O vacancy with added H near the amorphous SiO2/amorphous InGaZnO4 interface (model 2), 3.4 Å into the a-InGaZnO4 from interface 2 by hybrid DFT (HSE06) (remark: one site in one model; includes a wider rearrangement of the stack; a lower structure may be missing; the passivant doesn't stay bonded at the defect; binding against interstitial H probably comes from the glass's unlike sites, not an attraction; its depth differs with its charge; not checked against measurements) => binding energy (positive if bound) relative to interstitial H 5.0 Å into the amorphous InGaZnO4 (Fermi level at mid-gap of amorphous InGaZnO4) 0.36 eV